Within ωB97M-V/SMD//B3LYP-D4, the aqueous oxidation of the Ge-Si bond of GeH3-SiH3 (a cluster model of SiGe) by H2O2 with F⁻ (3 further explicit waters, etchant at 1 mol/L, its parts already together, multistep oxidation) (remark: this method missed its lab check) is found to have a Gibbs free energy of the product complex relative to the separated reactants at 25 °C of -400.7 kJ/mol.

The ligand transfer F* + AlCl(CH3)2 → CH3* + AlFCl(CH3), which hands CH3 to a top Zr atom (originally bonded to 6 F) on (-111)-oriented β-ZrF4 surface (1.80 nm² supercell) was studied in RPBE//r2SCAN+rVV10 (remark: r2SCAN+rVV10 missed its lab check on barriers; a higher saddle may lie on the way; a lower path may exist; a more strongly bound state lies off this path; the barrier may be largely the molecule's release from another site), where its Ea,overall (largest rise from any state to a later one, incl. desorption) equals 1.04 eV.

Cobalt at an interstitial site in cubic calcium fluoride (CaF2) (Fm-3m) (at the chemical-potential limit giving the lowest formation energy, Δμ(Co) = 0 eV (elemental reference)) was studied in r2SCAN with HSE06 band edges (remark: a lower state may be missing; the defect may not keep this charge in a larger cell; an unsure finite-size correction; not checked against measurements), where its formation energy at the VBM for charge state +4 equals -6.25 eV.

Si at the Σ11 (113)[1-10] symmetric tilt grain boundary in bcc W (substituting for W, 3.0 solute atoms per nm²) was studied in LAK + Landauer transport (remark: the same calculation in r2SCAN missed its lab check on pure metals' clean boundaries; the functionals differ widely on the added resistance; may not be converged), where its change in specific resistance relative to the clean grain boundary equals 0.49 fΩ m², its RA equals 1.97 fΩ m², its mean electron reflection probability equals 59.7 % and its G/A (Landauer) equals 0.3027 ×10¹⁵ S/m².

Within HISS, C_O point defect close to the interface of amorphous SiO2 on amorphous InGaZnO4 (depth in a-InGaZnO4 = 1.7 Å, relative to interface 1) (remark: one site in one model; the glass itself may hold the carrier; includes a wider rearrangement of the stack; an unsure charge correction; its depth differs with its charge; the same calculation in HSE06 missed its lab check) is found to have an ε(+6/+4) − E_VBM, a-InGaZnO4 of 3.22 eV.

Within PBEsol ΔSCF on r2SCAN geometries, a calcium-on-yttrium substitution in cubic yttrium oxide (Ia-3) (charge -1, on the Y site with 6 O at 2.28 Å, atom: O with 3 Y at 2.21 to 2.30 Å and 1 Ca at 2.37 Å, 2.4 Å from the defect) (remark: such values missed their lab check) is found to have a binding-energy shift of the O 1s photoemission peak from its position in the defect-free material of -0.53 eV.

Within PBEsol on r2SCAN geometries, one impact of a neutral 25 eV Cl atom on reconstructed adsorbate-free β-Si3N4(0001) (along the surface normal, targeted 0.1 Å off the highest Si atom, path 0.10 Å from Si (0.6 Å below the top) and 1.66 Å from N (at the top), 0 K slab) (remark: not checked against measurements; one trajectory, not a mean) is found to have a lasting energy change of the relaxed slab holding the Cl and whatever left it, at rest, relative to the untouched slab and the free projectile of -0.79 eV.

Within DFT (r2SCAN), a Zn atom (bonded to 4 O; 3.49 Å from the defect) at an O vacancy holding two H (charge +2; as one H on metal and a hydroxyl; the missing O was bonded to 2 In and 2 Zn; nearest metals Zn at 1.9 Å, In at 2.2 Å, In at 2.5 Å, Zn at 2.6 Å and Ga at 3.3 Å) in In-Ga-Zn oxide (amorphous, 1:1:2 metal atomic ratio) (remark: such values missed their lab check; a learned potential made the glass) is found to have a zinc-67 quadrupolar coupling C_Q of -19.6 MHz and a quadrupole asymmetry parameter η of 0.45.

A mercury-on-magnesium substitution in periclase (magnesium oxide) (charge +1, spin 1/2, about D4h symmetry, nucleus: O with 5 Mg at 2.09 to 2.17 Å and 1 Hg at 2.17 Å, 2.17 Å from the atom with the most spin, mean of 4 alike) was studied in r2SCAN on HSE06 geometries, where its oxygen-17 quadrupole coupling constant (QCC) equals -5.56 MHz and its Voronoi atomic spin population ρ equals 0.175 electrons.

Within PBEsol ΔSCF on r2SCAN+rVV10 geometries, a C atom (in C6H18N3Ti; bonded to 3 H and N; one of 2 alike) of the adsorbed product of the step N-Ti(NEtMe)3* + NH3 → N-Ti(NH2)(NEtMe)2* + HNEtMe (earlier: Ti(NEtMe)4 binds at N-H and loses NEtMe as HNEtMe) on NH/TiN(111) (1 ML, bulk-continuation N sites) (θ = 1.08 nm⁻²) (remark: its lab check passed, but had no case like this; an idealized termination; the product may have lower forms; the hole is probably overscreened in this small cell) is found to have an EB(C 1s) (EF = 0, calibrated to one experimental line) of 285.80 eV.

Within optB88-vdW//rev-vdW-DF2, the reaction Ir(MeCp)(cod)* → Ir(cod)* + (MeCp)* on Ir(111) precovered with 5.6 NH per nm² (1.61 nm² cell, cod: 1,5-cyclooctadiene) (remark: the same calculation in rev-vdW-DF2 missed its lab check on clean surfaces' barriers; the layer has a lower arrangement that the search missed; the search may have missed a lower arrangement of the layer; DFT didn't follow the whole path) is found to have a transition-state energy relative to the adsorbed reactant of 1.88 eV and an Ea,app (from the gas-phase reactant) of 0.58 eV.

Within DD-PBE0 on HSE06 geometries, a defect pair of a boron-on-silicon substitution and a missing oxygen atom in tetragonal hafnium silicate (HfSiO4) (I41/amd) (charge 0, spin 1/2, about Cs symmetry, nucleus: Hf with 7 O at 2.10 to 2.29 Å, 3.61 Å from the atom with the most spin) is found to have a Voronoi atomic spin population ρ of 0.261 electrons.